DFT results

With B2GP-PLYP-D3(BJ)//ωB97X-D3(BJ), we obtain for the gas-phase ion-pair formation e⁻ + SH(NEtMe) → SH⁻ + NEtMe⁺ (rearranged) + e⁻ (remark: not checked against measurements) an E_th (thermochemical, 0 K) of 5.42 eV.

With RPBE//rev-vdW-DF2, we obtain for the reaction H2* + Cl* → HCl* + H* on Ir(111) precovered with 5.8 I per nm² (periodic surface cell of 1.03 square nanometres) (remark: not checked against measurements; an adsorbed state may be short-lived; only a state on top of the layer, and a chemisorbed one may have been missed) a ΔE_r (each adsorbed species calculated separately) of -0.14 eV.

With HSE06 on r2SCAN+rVV10 geometries, we obtain for Be dopant on the Ga sublattice at the (101̄0)-plane 180° domain wall in wurtzite GaN (IDB* (zigzag) domain wall, total defect charge q = -1, one per 99 Å² of wall area, no bowing or kinks during wall motion) (remark: not checked against measurements; uncorrected for its images' field, which can attract the wall) a barrier to the wall stepping through the defect in the more favourable direction of 3.213 eV, an activation energy for the domain wall to step through the defect (harder direction) of 3.355 eV, a highest overall energy barrier for domain-wall motion past the defect in the easier direction of 3.577 eV and a maximum cumulative energy rise as the domain wall passes the defect, harder direction of 3.577 eV.

Calculations on the Cr + Ir system (two neutral atoms in free space) (putative electronic ground state) with scalar-relativistic r2SCAN yield an energy gap between the two lowest electronic configurations found at 0.9 Å of 0.72 eV, an energy gap between the two lowest electronic configurations found at 1 Å of 0.36 eV, an energy gap between the two lowest electronic configurations found at 1.1 Å of 0.11 eV, an energy gap between the two lowest electronic configurations found at 1.2 Å of 0.23 eV, an energy gap between the two lowest electronic configurations found at 1.3 Å of 0.54 eV and an energy gap between the two lowest electronic configurations found at 1.4 Å of 0.81 eV.

Calculations on a surface Al atom (bonded to 3 O, and to O of the adsorbate; 0.2 Å above the adsorbate-free surface's top heavy atom) beside reacted SiMe3(OMe) (split into C3H9OSi (on Al and O) and CH3 (on Al)) on clean α-Al₂O₃(0001) slab (adsorption density 0.73 nm⁻²) with r2SCAN on r2SCAN+rVV10 geometries (remark: other products may be lower) yield an atoms-in-molecules (AIM) charge on Al in the ground state of 2.47 e and a Bader atomic charge q(Al) in the core-hole final state, hole charge counted of 2.97 e.

Calculations on a Mg dopant on a Mo site (MgMo) in 2H-molybdenum diselenide with r2SCAN+rVV10 with HSE06 band edges yield a trap level E_t − E_v (0/−1) of 0.35 eV, a trap depth E_c − E_t (0/−1) of 1.05 eV, a trap level E_t − E_v (−1/−2) of 0.99 eV and a trap depth E_c − E_t (−1/−2) of 0.41 eV.

Calculations on the gas-phase abstraction pathway from Ga(C₂H₅)₃ + H to Ga(CH₃CH)(C₂H₅)₂ + H₂ with PW6B95-D3(BJ)//ωB97X-D3(BJ) (remark: the same calculation in ωB97M-V missed its lab check on activation energies) yield a ΔH‡ (298 K, doublet path, vs. separated reactants) of 10.2 kJ mol⁻¹.

Calculations on an isolated slab with 7 metal-atom layers built from bulk P21/c HfO₂ in the (101) orientation (bare surfaces) with one-shot HSE06 on r2SCAN+rVV10 orbitals and geometries (remark: not checked against measurements; the k-mesh can miss a band edge) yield an electron affinity from the bulk CBM, averaged over both surfaces of 1.33 eV.

With r2SCAN, we obtain for the N-vacancy pair (NO–VO) in hafnium silicate (HfSiO₄) [No. 141] (q = +1) a Bader charge on a single Si atom at 1.7 Å from the defect centre of 3.10 e, a Bader charge on a single Hf atom at 1.9 Å from the defect centre of 2.69 e, an avg. Bader charge (4 O sites, 2.5 Å from defect center) of -1.48 e, a Bader charge on a single O atom at 2.9 Å from the defect centre of -1.50 e, a Bader charge on a single O atom at 3.2 Å from the defect centre of -1.46 e and a Bader charge on a single Hf atom at 3.3 Å from the defect centre of 2.68 e.

With LDA on r2SCAN+rVV10 geometries, we obtain for an isolated slab with 8 metal-atom layers built from bulk ferroelectric Pca21 ZrO₂ in the (101) orientation (polar c direction, ε_∥ = -1.5% (biaxial), both faces bare, their signs taken from the polarization as cut) (remark: not checked against measurements) an excess energy of the equally strained parent bulk over the zero-strain bulk monoclinic polymorph (P21/c) of 35.7 meV per cation.

Calculations on the reaction H2O* → OH* + H* on Si/Ti-terminated C54-TiSi2(131) (axes a < b < c) with harmonic transition-state theory on optB88-vdW//rev-vdW-DF2 (remark: the same calculation in rev-vdW-DF2 missed its lab check on barriers) yield a log10 of the forward rate constant in s⁻¹ at 200 °C of 9.2, a log10 of the forward rate constant in s⁻¹ at 300 °C of 9.7, a log10 of the forward rate constant in s⁻¹ at 400 °C of 10.1, a log10 k_b (s⁻¹ per site, unit coverages) at 300 °C of 2.3 and a base-10 logarithm of the reactive sticking coefficient at 300 °C of 0.0.

Calculations on an O atom (bonded to 4 Zn; 3.60 Å from the defect) at an O vacancy holding two H (charge +2; as one H on metal and a hydroxyl; the missing O was bonded to 4 Zn; nearest metals Zn at 2.0 Å, Zn at 2.3 Å, Zn at 2.3 Å, Zn at 2.3 Å and Zn at 3.5 Å) in amorphous In-Ga-Zn oxide (In:Ga:Zn = 1:1:4) with r2SCAN (remark: such values missed their lab check; a learned potential made the glass) yield a ¹⁷O C_Q of -2.37 MHz and an EFG asymmetry parameter η of 0.68.

Calculations on a Ti atom (bonded to 4 O, and to 2 Si of the surface) of intact adsorbed Ti(OMe)4 on clean Si(100)-p(2×2) with buckled dimers (adsorption density 0.85 nm⁻²) with r2SCAN on r2SCAN+rVV10 geometries (remark: less sure, as electrons probably drifted into a level that the hole pulls down) yield a Bader atomic charge q(Ti) in the core-hole final state, hole charge counted of 1.77 e and a Bader electrons gained by the adsorbate upon core-hole creation (overestimates the charge transfer) of 0.86.

With r2SCAN molecular dynamics, we obtain for one impact of a neutral 15 eV He atom on pristine W(100) (incident along the normal, on a line that passes 1.65 Å from W at the top and 1.80 Å from W at the top, slab at 0 K) (remark: one trajectory, not a mean) a kinetic energy of the atoms remaining in or on the target in the last MD frame (101 fs) of 0.83 eV, a potential energy change at the end of the simulation (101 fs) of 0.77 eV and an energy dissipated by the damping representing the surrounding solid by the end of the 101 fs run of 0.05 eV.

With r2SCAN+rVV10, we obtain for a Si atom (in SiH; bonded to H, and to 3 Ru of the surface) of reacted SiH3 (split into SiH (on Ru) and 2 × H (on Ru)) on bare Ru(0001) (coverage 0.99 per nm²) (remark: other products may be lower) a Si-H bond distance of 1.49 angstrom, a shortest Si(adsorbate)–Ru(surface) bond length of 2.34 angstrom, a maximum bond length r_max(Si–Ru_surf) of 2.37 angstrom and a vertical position with respect to the top non-H surface atom prior to adsorption of 1.8 angstrom.

With r2SCAN, we obtain for the Y-vacancy pair (YAl–VAl) in aluminum nitride (AlN) (overall spin moment 1 μB when the defect charge is -2, 0 μB when it is -3, metastable arrangement when it is -3) (remark: this method missed its lab check) a trap level E_t − E_v (−2/−3) of 2.42 eV and a trap depth E_c − E_t (−2/−3) of 2.48 eV.

Calculations on Ti(NMe2)4 adsorbed on bare Ti(0001) (0.84 intact molecules per nm²) with vdW-DF2 (remark: at best metastable, as a reacted form is lower in r2SCAN+rVV10) yield a shortest N(adsorbate)-Ti(surface) bond length of 2.20 angstrom.

Calculations on the N-transfer step from adsorbed NHN to the Rh(111) surface, NHN* → NH* + N* with r2SCAN+rVV10//rev-vdW-DF2 (remark: not checked against measurements; the slab's lower magnetic state isn't used) yield a ΔE_r (each adsorbed species calculated separately) of -1.68 eV.

With rev-vdW-DF2, we obtain for a parallel two-layer stack with GaS (AbbA sites) below and HfS₂ (CaB sites) above (sites labeled bottom to top, uppercase for anions and lowercase for cations, strained to the same lattice parameter) (remark: not checked against measurements) a valence band maximum with respect to the top-surface vacuum level of -6.280 eV and a vacuum-aligned CBM (top-side vacuum reference) of -5.361 eV.

With r2SCAN-D4/SMD//B3LYP-D4, we obtain for the aqueous cleavage of the Si-N bond of Si(NH2)2(OH)-N(SiH3)2 (a cluster model of silicon nitride) by F⁻ (3 further explicit waters, etchant at 1 mol/L, associative path) (remark: this method missed its lab check; ωB97M-V's Si-N barriers are far below those from measured etch rates) an overall free-energy barrier ΔG‡ (25 °C, largest climb from the reactants or any earlier minimum) of 74.4 kJ mol⁻¹ and a per-bond log10 TST rate (rate in s⁻¹) for 1 M etchant at T = 25 °C of -0.2.

Calculations on the aqueous-phase reaction of F⁻ with GeH(SiH₃)F-H (SiGe cluster model) that breaks the Ge-H bond (3 added explicit waters, c(etchant) = 1 mol/L, along the associative path) with ωB97M-V/SMD//B3LYP-D4 (remark: this method missed its lab check) yield a G(reactant complex) − G(separated reactants) at 25 °C of 34.3 kJ mol⁻¹, a ΔG(separated reactants → TS1) for Ge-O formation with 2 H transfers at 25 °C of 64.5 kJ mol⁻¹, a ΔG_IM relative to the sum of the isolated reactants (adduct intermediate, T = 25 °C) of 36.8 kJ mol⁻¹, a Gibbs energy of the second transition state relative to the separated reactants (Ge-F forms, Ge-H breaks and 2 H transfers, 25 °C) of 146.0 kJ/mol and a Gibbs free energy of the product complex relative to the separated reactants at 25 °C of -5.6 kJ mol⁻¹.

With r2SCAN, we obtain for an O atom (bonded to 1 Ga and 2 Zn at 1.77 to 1.99 Å) in amorphous InGaZnO4 of low density (5.53 g/cm³) (defect-free, quenched sample 3) (remark: such values missed their lab check; a learned potential made the glass; the sign means little, as η is near 1) a ¹⁷O C_Q of -4.83 MHz and an EFG asymmetry parameter η of 0.99.

With r2SCAN, we obtain for a Ga atom (bonded to 4 O; 3.25 Å from the defect) at an O vacancy (charge +2; the missing O was bonded to 1 In, 1 Ga and 2 Zn; nearest metals Zn at 2.3 Å, In at 2.7 Å, Zn at 2.7 Å, Ga at 2.9 Å and Ga at 3.3 Å) in amorphous In-Ga-Zn oxide (In:Ga:Zn = 3:1:2) (remark: not checked against measurements; a learned potential made the glass; without the cell's charged background, about 0.2 eV higher per unit of positive charge; with the core hole its sign may differ) a Ga 1s BE shift (initial state only) vs. mean Ga BE of the defect-free film of -0.06 eV and an initial-state gallium 1s core-electron binding energy minus that of the same atom without the defect of 0.00 eV.

Calculations on the Sb + Xe system (two neutral atoms in free space) (lowest-energy state found, with respect to the isolated atoms) with scalar-relativistic PBE0 (remark: not checked against measurements) yield an interaction energy ΔE_int at 3.75 Å of 0.061 eV and an interaction energy ΔE_int at 4 Å of 0.021 eV.

With r2SCAN-D4/SMD//B3LYP-D4, we obtain for the reaction of the F⁻ anion with Sn(OH)₃–OSn(OH)₃ (model compound for SnO₂) that cleaves the Sn–O linkage in water (pathway other than the lowest located, new ligand first coordinates at the metal center, 4 additional waters treated explicitly, 1 molar etchant) (remark: this method missed its lab check; the metal has fewer neighbors than in many solids, so may react far more easily than its film; the metal may hold too few waters; ωB97M-V's barriers on metals are below measured ones; forms with a further bridge, which can be much lower, were left out) an overall free-energy barrier ΔG‡ (25 °C, largest climb from the reactants or any earlier minimum) of 50.9 kJ mol⁻¹.

With HSE06 (relaxed in HSE06), we obtain for F on O's site in amorphous In-Ga-Zn oxide (In:Ga:Zn = 2:1:2) (at an O site originally bonded to Zn at 1.88 Å, Ga at 2.07 Å, In at 2.16 Å, In at 2.34 Å, Fermi level at the conduction band minimum, against ½F2 and ½O2) (remark: a learned potential made the glass; not checked against measurements; one site in one model) an E_form, charge state +1 of -1.03 eV and an E_form, charge state -1 of 0.04 eV.

Calculations on substitutional F on the O site in amorphous In-Zn-O (In:Zn = 1:2) (at an O site originally bonded to Zn at 1.95 Å, In at 2.15 Å, In at 2.23 Å, Zn at 2.46 Å, In at 2.48 Å, Fermi level at the conduction band minimum, against ½F2 and ½O2) with HISS (remark: a learned potential made the glass; not checked against measurements; one site in one model) yield an E_form, charge state +1 of -1.08 eV and an E_form, charge state -1 of 1.39 eV.

Calculations on a vacancy of Si in ZrSiO4 [I41/amd] (charge -1, spin 1/2, about C1 symmetry, nucleus: O with 1 O at 1.31 Å and 2 Zr at 2.20 to 2.32 Å, 1.31 Å from the atom with the most spin) with HSE06 (remark: the state is in doubt) yield an oxygen-17 hyperfine interaction tensor eigenvalue closest to zero of 20.2 MHz, an intermediate-magnitude principal value of the ¹⁷O hyperfine tensor of 24.7 MHz, an oxygen-17 hyperfine interaction tensor eigenvalue farthest from zero of -127 MHz and a core spin-polarisation contribution to A_iso(¹⁷O) of 39.9 MHz.

With scalar-relativistic r2SCAN, we obtain for the Ar + Co system (two neutral atoms in free space) (putative electronic ground state) an E_HOMO at R = 1.8 Å of -4.04 eV, an E_HOMO at R = 2 Å of -4.04 eV, an E_HOMO at R = 2.2 Å of -4.11 eV, an E_HOMO at R = 2.4 Å of -4.01 eV, an E_HOMO at R = 2.6 Å of -3.98 eV and an E_HOMO at R = 2.8 Å of -4.01 eV.

With HSE06, we obtain for an O vacancy with added F near the interface of amorphous HfO2 on amorphous InGaZnO4 (1.1 Å into the amorphous HfO2 from interface 1) (remark: one site in one model; a nearby site is lower; a lower state of another sort isn't counted; a lower structure may be missing; includes a wider rearrangement of the stack; not checked against measurements) an E_b(F) at E_F = E_V of a-InGaZnO₄ (vs. free F atom, E_b > 0 means bound) of 3.98 eV, an energy released on binding a free F atom, with the Fermi level at mid-gap of amorphous InGaZnO₄ of 5.29 eV and an energy required to remove the F atom to a free atom, with the Fermi level at the CBM of amorphous InGaZnO₄ of 6.60 eV.

Calculations on the reaction CHC(O)O* → CO2* + CH* on Cu(111) with RPBE//rev-vdW-DF2 yield an E_a from the adsorbed reactant of 0.60 eV.

With r2SCAN, we obtain for an In atom (neighbours O at 2.04, 2.05, 2.07 and 2.14 Å; nearest metal In at 3.38 Å; 2.38 Å from the defect) at an O vacancy (charge +1; the missing O was bonded to 4 In; nearest metals In at 2.0 Å, In at 2.3 Å, In at 2.4 Å, In at 2.8 Å and In at 4.0 Å) in In₂O₃ with an amorphous structure (remark: not checked against measurements; a learned potential made the glass; it may ionize in a larger cell; this method's Ga and In couplings were 30 to 70% too small in two measured radicals; the isotropic part lacks core polarization; this form is never the stable one in HSE06) an isotropic part of the ¹¹⁵In hyperfine tensor of 100 MHz, a ¹¹⁵In A-tensor principal value (smallest by absolute value) of 94.0 MHz, a principal ¹¹⁵In hyperfine coupling constant of intermediate magnitude of 96.0 MHz and a principal hyperfine parameter A_ii of ¹¹⁵In (largest in magnitude) of 109 MHz.